DFT results

ruthenium [No. 194], S_i, energetically preferred site, S with 6 neighboring Ru | r2SCAN (remark: rough, from a coarse k-mesh) | relaxation volume 18.3 Å3